1. HfTi₃O₈(102) surface in P2₁: r2SCAN surface energy 0.87 J/m2
2. ZrWMn(110) surface in Imma: r2SCAN work function 3.77 eV